Simulation summary

[hybrid DFT (HSE06)] h-boron nitride, defect pair of a C atom occupying a B lattice site and a N vacancy, expt. lattice, q = +1, sym. Cs: ⟨d(C–N)⟩ over 2 N neighbors of the defect C = 1.325 angstrom